Task: estimate the DFT-r2SCAN result for rhombohedral ZrNbC2 in R-3m.
Answer: ε″ (interband, 0.5 eV) 57, ε″ (interband, 0.75 eV) 18, ε″ (interband, 1 eV) 10, ε″ (interband, 1.25 eV) 8.4, ε″ (interband, 1.5 eV) 6.8 and ε″ (interband, 2 eV) 5.9

Task: estimate the DFT-r2SCAN result for tetragonal YZnGa2Al in I-4m2.
Answer: unsigned quadrupole coupling constant (QCC) of Al 4.86 MHz and highest NQR transition frequency for Al 1.46 MHz

Q: What does DFT-r2SCAN give for Sr2AuGa in Amm2?
A: The density of states at the Fermi level with spin-orbit coupling is 0.76 per eV per atom.

Q: What does r²SCAN+U+rVV10 give for rhombohedral NiPdF2 in R-3m?
A: The plasma frequency ωp is 3.10 eV, the square root of the mean-square Fermi velocity is 2.33 ×10⁵ m/s, the product of resistivity and mean free path is 17.5 ×10⁻¹⁶ Ω m², the lowest Drude plasma frequency is 0.09 eV, the maximum plasma energy ħω_p is 3.80 eV and the best-axis ρλ is 11.7 ×10⁻¹⁶ Ω m².

Task: estimate the DFT-r2SCAN result for tetragonal Ta2W3 in P4/mmm.
Answer: bulk modulus 271 GPa

Q: What does r²SCAN+rVV10 give for LiTlPaCl6 in P-31c?
A: The n(Cl 3p) per atom summed over filled states is 5.4 and the centroid of the occupied Cl 3p PDOS (E_VBM = 0) is -4.10 eV.

Task: estimate the r²SCAN+rVV10 result for Rb2Sc2PaTe6 in C2/m.
Answer: volume 37.5 Å3/atom

Task: estimate the DFT-r2SCAN result for UP2O8I in C2/m.
Answer: net magnetization 0.00 μ_B/atom

Task: estimate the r²SCAN+rVV10 result for tetragonal La4InTe3 in I4/mmm (remark: metallic, and in good metals electrons carry most of the heat).
Answer: K/G 1.94, longitudinal speed of sound 3.83 km/s, shear-wave speed cs 2.12 km/s, average sound velocity 2.36 km/s, θD 216 K and κL,min 0.43 W/m·K

Task: estimate the r²SCAN+rVV10 result for triclinic C12H9BrCl2N2O4 in P-1.
Answer: electron DOS effective mass 9.8 mₑ, electron effective density of states (Nc) at 300 K 7.7e+20 cm⁻³, energy offset of the second conduction band from the first 0.00 eV, effective mass of holes 7.5 mₑ, mh* (DOS) 5.9 mₑ and Nv at 300 K 3.6e+20 cm⁻³

Task: estimate the DFT-r2SCAN result for orthorhombic Nd3ReO7 in Cmcm.
Answer: non-4f contribution to the total magnetic moment 0.00 μB per formula unit

Q: What does r²SCAN+U give for Sr2MnIrO6 in I4/m?
A: The density of states at the Fermi energy is 0.42 per eV per atom.